Simulation summary

Within LAK on r²SCAN geometries, an In atom (bonded to 6 O; 3.40 Å from the defect) at interstitial H (charge -1; as H on metal; nearest metals In at 1.8 Å, In at 2.1 Å, In at 2.9 Å, In at 2.9 Å and In at 3.2 Å) in amorphous mixed oxide of indium, gallium and zinc in the atomic proportions 10:1:1 (remark: such values missed their lab check, which had only other elements; a learned potential made the glass; usually not the lowest form at this charge) is found to have a QCC C_Q for In-115 of 159 MHz.
Within ωB97M-V/SMD//B3LYP-D4, hydrolytic Hf–N bond cleavage with H3O⁺ in acidic aqueous solution (oxidised hafnium nitride surface modelled as a Hf(OH)3-NH2 cluster) (reactants plus 3 explicit H2O, etchant conc. 1 M, hydrolysis route) (remark: this method missed its lab check; the change with temperature is unreliable; the metal has fewer neighbors than in many solids, so may react far more easily than its film; the metal may hold too few waters; ωB97M-V's barriers on metals are below measured ones) is found to have a Gibbs free energy barrier at 80 °C (largest rise from the reactants or any preceding minimum) of 52.4 kJ/mol, a log₁₀(k_TST/s⁻¹) per bond (80 °C, [etchant] = 1 M) of 5.1, a Gibbs free energy barrier at 160 °C (largest rise from the reactants or any preceding minimum) of 52.6 kJ/mol and a log₁₀(k_TST/s⁻¹) per bond (160 °C, [etchant] = 1 M) of 6.6.
Within scalar-relativistic CCSD(T), an isolated pair of neutral N and Ar atoms (lowest electronic state found, relative to the separate atoms) (remark: not checked against measurements) is found to have a pair potential V(r) at r = 0.35 Å of 861.2 eV, a pair potential V(r) at r = 0.4 Å of 620.7 eV, a pair potential V(r) at r = 0.45 Å of 464.4 eV, a pair potential V(r) at r = 0.5 Å of 358.2 eV, a pair potential V(r) at r = 0.6 Å of 220.5 eV and a pair potential V(r) at r = 0.7 Å of 130.2 eV.
Within r²SCAN+rVV10 + harmonic transition-state theory on rescaled rev-vdW-DF2 geometries and vibrations, subsurface C migration toward the (0001) surface of Ru (absorbed C (up to 2.15 Å deep) to adsorbed, each in its lowest-energy site, 1.7 atoms/nm²) is found to have a log₁₀(k/s⁻¹) at 200 °C of 9.1, a log₁₀(k/s⁻¹) at 300 °C of 9.8 and a log₁₀(k/s⁻¹) at 400 °C of 10.3.
the aqueous oxidation of the Si-H bond of Si(SiH3)2(OH)-H (a cluster model of silicon) by H2O2 (3 further explicit waters, etchant at 1 mol/L, multistep oxidation) was studied in r²SCAN-D4/SMD//B3LYP-D4 (remark: this method missed its lab check), where its free energy of the pre-reaction complex with respect to the isolated reactants at 25 °C equals 17.5 kJ/mol, its Gibbs free energy of the first transition state (Si-O bond formation and 3 H transfers) relative to the separated reactants at 25 °C equals 64.4 kJ/mol, its G(adduct intermediate) − G(separated reactants) at 25 °C equals 35.2 kJ/mol, its Gibbs energy of the second transition state relative to the separated reactants (H-O forms, Si-H breaks, O-O breaks and 2 H transfers, 25 °C) equals 72.4 kJ/mol and its ΔG(separated reactants → product complex) at 25 °C equals -420.4 kJ/mol.
a free-standing (100) slab of nonpolar orthorhombic (Pbcn) ZrO2 with 8 cation layers (indices defined for lattice constants 5.0, 5.6, 5.2 Å, nothing adsorbed) was studied in one-shot HSE06 on r²SCAN+rVV10 orbitals and geometries (remark: this method missed its lab check; the Pbcn crystal isn't quite a minimum; it may have no barrier to the lower form; only metastable; the k-mesh can miss a band edge), where its IP (bulk VBM, average of both sides) equals 8.80 eV.
Within HSE06 (partly with r²SCAN force constants) + T-matrix and Boltzmann transport, a vanadium-for-magnesium substitution in periclase (MgO) (neutral defect with 3 unpaired electrons) (remark: the same calculation in r2SCAN missed its lab check; leaves out scattering by the defect's spin or reorientation) is found to have a κ_L at room temperature with 1 × 10¹⁷ defects/cm³ of 54.9 W/mK, a κ_L at room temperature with 1 × 10¹⁸ defects/cm³ of 54.8 W/mK, a lattice thermal conductivity (LTC) with 1 × 10^19 defects/cm^3 at room temperature of 54.2 W/mK, a lattice thermal conductivity κ_L (300 K, 1e20 defects/cm³) of 49.8 W/mK and a lattice thermal conductivity κ_L (300 K, 1e21 defects/cm³) of 33.5 W/mK.
Within rev-vdW-DF2, the reaction N2H4* → NH2NH* + H* on Rh(111) precovered with 1.3 acac per nm² (1.57 nm² cell, acac: acetylacetonate) (remark: this method missed its lab check on clean surfaces' barriers; the clean surface's cell may differ in width) is found to have a ΔE_a,app (covered − clean), with gas-phase reference states of -0.11 eV.
near-interface Sn_Ga plus H in an a-Al2O3/a-InGaZnO4 stack (0.6 Å from interface 1 on the amorphous InGaZnO4 side) was studied in r2SCAN (remark: one site in one model; this method missed its lab check), where its bond length O-H (q = +2) equals 0.973 Å, its harmonic O-H stretch frequency at charge +2 equals 3580 1/cm, its fundamental O-H stretch frequency (anharmonic), charge state +2 equals 3353 1/cm, its harmonic O–D stretching frequency, charge state +2 equals 2607 1/cm and its anharmonic O-D LVM wavenumber, q = +2 equals 2487 1/cm.
Si3Ge:Bi (P-4m2, 4.17% of Si sites, [Bi] = 1.5×10²¹ cm⁻³) (ordered alloy, periodic array of neutral dopants, site beside 2 Si and 2 Ge, at the undoped r2SCAN lattice, site symmetry mm2, no spin-orbit coupling) was studied in LAK on r²SCAN geometries (remark: the same calculation in HSE06 missed its lab check; another form is close in energy, and other methods may prefer it; the sampled k-points may miss some valleys), where its electron effective mass from the plasma frequency (undoped host in jellium, same n) equals 0.473 m₀ and its unscreened ω_p of the jellium-compensated pristine host at equal electron concentration equals 2.10 eV.
Within CCSD(T)//ωB97X-D3(BJ), the gas-phase dissociation Et2O → CH3CH2OCH2 + CH3 (parent molecule: diethyl ether) (remark: not checked against measurements) is found to have a D_0 of 3.67 eV.
A C atom (in C6H7; bonded to H and 2 C; one of 4 alike) of reacted Pt(MeCp)Me3 (split into C8H13Pt (on Si) and CH3 (on Si)) on bare Si(100), with buckled dimers (p(2×2)) (coverage 0.85 per nm²) was studied in r²SCAN ΔSCF on r²SCAN+rVV10 geometries (remark: not checked against measurements; other products may be lower; less sure, as electrons probably drifted into a level that the hole pulls down), where its core-level C 1s binding-energy shift (relative to C bonded to H, 2 C and Pt in gaseous Pt(MeCp)Me3, 1.43, 1.43 and 2.33 Å from its heavy neighbours) equals -0.61 eV and its final-state (screening) part of the C 1s shift (relative to C bonded to H, 2 C and Pt in gaseous Pt(MeCp)Me3, 1.43, 1.43 and 2.33 Å from its heavy neighbours) equals -1.62 eV.
Within r²SCAN-D4/SMD//B3LYP-D4 with no outer waters, the aqueous half-reaction [Sb(OH)4(H2O)2]⁺ + 2 H⁺ + 2 e⁻ ⇌ [Sb(OH)2(H2O)2]⁺ + 2 H2O (remark: the same calculation in ωB97M-V/SMD missed its lab check; the method's mean absolute error on like measurements is 0.26 V) is found to have an E°_red (vs. SHE) of 0.72 V.
S migration along the Σ5 (310)[001] symmetric tilt grain boundary in fcc Ag was studied in r2SCAN (remark: this method missed its lab check; may depend on the cell's width), where its activation energy for diffusion along [1-30] (including any defect formation energy) equals 0.84 eV, its activation energy difference relative to bulk diffusion, along the easiest direction equals -0.74 eV and its activation energy in the easiest direction minus the bulk value, plus the segregation energy equals -1.30 eV.
An O atom (neighbours Zn at 1.90 Å (which has 2 O), Ga at 1.97 Å (5 O), Zn at 2.07 Å (3 O), Zn at 2.16 Å (5 O); 2.45 Å from the defect) at an O vacancy holding one H (charge 0; as H on metal; the missing O was bonded to 1 Ga and 3 Zn; nearest metals Zn at 1.8 Å, Ga at 1.8 Å, Zn at 2.9 Å, Zn at 3.4 Å and Zn at 3.4 Å) in amorphous mixed oxide of indium, gallium and zinc in the atomic proportions 1:1:2 was studied in LAK on r²SCAN geometries (remark: a learned potential made the glass; this form is never the stable one in HSE06), where its integrated s spin density within the atom's PAW sphere equals 0.004 electrons and its p-projected spin density integrated over the atomic PAW sphere equals 0.052 electrons.
adsorbed MoO2(CH3)Br on Mo(110) was studied in rev-vdW-DF2, where its length of the Mo–C bond in the adsorbed state equals 2.17 Å, its d_max(C-H) within the adsorbate equals 1.15 Å and its d_max(Mo-O) within the adsorbate equals 2.24 Å.
Within transition-state theory on rev-vdW-DF2//r²SCAN+rVV10, the reaction O-AlMe(OiPr)* + O3 → O-Al(OiPr)(OOOMe)* (oxidant's insertion; following O-H* + AlMe2(OiPr) → O-AlMe(OiPr)* + CH4; the grafted Al is bonded to one O and one OH of the surface) on α-cristobalite SiO2(101) with 4.9 single silanols per nm² (1.63 nm² cell) (remark: not checked against measurements; a barrierless path may exist; a lower path may exist; one determinant describes ozone poorly) is found to have a base-10 logarithm of the rate constant (s⁻¹) at 300 °C, with the adsorbed state as the initial state of 11.4 and a base-10 logarithm of the rate constant (s⁻¹) at 400 °C, with the adsorbed state as the initial state of 11.5.
Within HSE06, one La atom replacing Ti in the TiN(111)/o-Hf0.5Zr0.5O2/TiN(111) structure with 5.6 added O per nm² (topmost electrode plane facing the oxide at interface 1, 3 N + 3 O ligands, N_s = 6.3×10¹³ cm⁻²) (remark: one site in one model; run without spin; only its sign was checked against measurements) is found to have a shift of the metal/oxide barrier for electrons (positive toward higher effective work function) of 0.16 eV.
Within r²SCAN+rVV10, the perovskite modification of NdScO3 (Pnma (No. 62), unstressed, pseudo-cubic axes ordered a ≤ b ≤ c) (remark: not checked against measurements; from finite fields, so perhaps 2-3% low) is found to have a high-frequency dielectric constant along a of 4.40, a high-frequency relative permittivity ε_∞ in the b direction of 4.61 and an ε_∞ along c of 4.61.
The oxygen-oxygen pair (O(i)–O(i)) in β-Ga2O3 (energetically preferred configuration in each charge state) was studied in HSE06 (remark: not checked against measurements), where its relaxation volume at charge +2, Fermi level at the top of the valence band equals 15.8 Å3, its relaxation volume (charge state +2, electron reservoir at the CBM) equals 30.6 Å3, its gradient of formation energy against tensile biaxial strain, (001) plane, charge +2, p-type limit (E_F at VBM) equals -211 meV/% and its strain coefficient of the formation energy for uniaxial stress along [100], tension positive, charge state q = +2, E_F = VBM equals -1 meV/%.
the gas-phase dissociative ionization e⁻ + GeCl3(OPh) → GeCl3⁺ + OPh + 2 e⁻ was studied in ωB97M-V//ωB97X-D3(BJ) (remark: not checked against measurements), where its 0 K thermochemical limit for the reaction equals 11.31 eV.
the dissociation of gaseous IrClBr2⁺ into IrClBr and Br⁺ was studied in ωB97M-V//ωB97X-D3(BJ) (remark: not checked against measurements; a ground state's spin is unsure), where its fragmentation energy at 0 K equals 4.10 eV.
The etch step (*Ge)3GeH + CF2(g) → (*Ge)2GeH-CF2-*Ge (CF2 inserting into the Ge-Ge back bond) on (111) surface of germanium with every outermost atom terminated by a single hydrogen atom (1.25 nm² supercell) was studied in rev-vdW-DF2//r²SCAN+rVV10 (remark: not checked against measurements), where its binding energy of the reactant to the surface (negative if bound) equals -0.14 eV and its reaction energy from separated reactants to product equals -0.83 eV.
Within r²SCAN+rVV10, a free-standing (112) film of 8 cation layers cut from tetragonal (P42/nmc) HfO2 (indexed on a 3.6 × 3.6 × 5.2 Å cell, with 1 NH3 taken up on each face per 36 Å² cell) (remark: not checked against measurements; it may have no barrier to the lower form; sensitive to the arrangement of H; only metastable; the k-mesh can miss a band edge) is found to have a χ (bulk CBM, two-surface average) of 2.25 eV.
F-decorated O vacancy near the interface of amorphous SiO2 on amorphous InGaZnO4 (interface model 2) (5.7 Å from interface 1 on the amorphous SiO2 side) was studied in TASK (remark: one site in one model; shallow levels aren't counted), where its thermodynamically stable charge state for all Fermi levels in the gap of amorphous InGaZnO4 equals 1 e.
Si–N bond cleavage by F⁻ in the silicon nitride cluster model SiF3-N(SiH3)2 in aqueous solution (3 additional explicit water molecules, 1 M etchant, associative mechanism) was studied in DLPNO-CCSD(T)/CBS//B3LYP-D4 plus ωB97M-V/SMD solvation (remark: this method missed its lab check), where its Gibbs free energy change at 25 °C on going from the separated reactants to transition state 4 (breaking of the Si-N bond) equals -22.4 kJ/mol and its ΔG(separated reactants → product complex) at 25 °C equals -51.3 kJ/mol.
Within PBEsol on r²SCAN+rVV10 geometries, the perovskite modification of BaZrO3 ((001) film at +2% biaxial strain, space group Fmmm, pseudocubic axes a ≤ b) (remark: not checked against measurements) is found to have a ⟨Z*_aa⟩ of O of -2.92 e, a mean oxygen dynamical effective charge along the b axis of -2.90 e and an average c-axis Born charge of oxygen of -3.02 e.
Within TASK, near-interface oxygen vacancy in a-Hf0.5Zr0.5O2/a-SiO2 (z = 0.3 Å into a-Hf0.5Zr0.5O2 (z = 0 at interface 1), bonding neighbors: 1 Si, 1 Zr) (remark: one site in one model; a metastable level in HSE06; a lower structure may be missing; the same calculation in HSE06 missed its lab check) is found to have an E(+2/+1) − E_V, with E_V of amorphous Hf0.5Zr0.5O2 of 3.96 eV.
Within HSE06, wurtzite GaN alloyed with Sc at 37.5% of the cation sites (cell and ions relaxed to zero stress, single Ga30Sc18N48 SQS cell) (remark: this method missed its lab check) is found to have a calculated VBM–CBM gap (counting any defect levels) of 3.76 eV.
Within ωB97M-V//ωB97X-D3(BJ), the polar dissociation of an isolated Ta(NH2)3 molecule to Ta(NH2)2⁺ and NH2⁻ by electron impact (remark: not checked against measurements; a ground state's spin is unsure) is found to have a 0 K thermochemical limit for the reaction of 10.09 eV.
Within r²SCAN + Landauer transport, Mn at the Σ11 (332)[1-10] symmetric tilt grain boundary in fcc Cu (substituting for Cu, 3.34 solute atoms per nm²) (remark: this method missed its lab check on pure metals' clean boundaries; the functionals differ widely on the added resistance; what a magnetic solute adds depends strongly on the functional; may not be converged) is found to have a spin-resolved specific resistance (spin up) of 0.365 fΩ m² and a spin-down resistance-area product of 0.594 fΩ m².
ZrO2 doped with 12.5% Nb (cation-site basis) in the polar orthorhombic Pca2_1 phase, with 3.12% cation vacancies (cation-site basis) as charge compensation (cell and ions relaxed to zero stress, single Zr27Nb4O64 SQS cell) was studied in r2SCAN (remark: not checked against measurements), where its unit-cell dimension a equals 5.285 Å, its lattice parameter b equals 5.047 Å and its unit-cell dimension along the c axis equals 5.088 Å.